Computed values

We ran PBEsol+U+V (U and V by linear response) on B2 Fe1 O4 in #5 (element: Fe) and found that its highest PBEsol+U+V on-site magnetic moment is 3.37 Bohr magnetons.